crystal & theory & shortest distance to an Ru atom at the transition state of the lowest-barrier hop [angstrom] & adatom height at the transition state of the easiest hop, relative to the clean surface's outermost atom [angstrom] & Bader partial charge at the lowest-barrier hop's transition state [e] & magnitude of the Hirshfeld atomic spin population N↑ − N↓ of the adatom at the easiest hop's saddle point [Bohr magnetons] \\
\hline
isolated Al(ads) on biaxially strained Ru(0001) (ε = −3%, compressive) & r2SCAN+rVV10 & 2.40 & 1.97 & 1.10 & 0.00 \\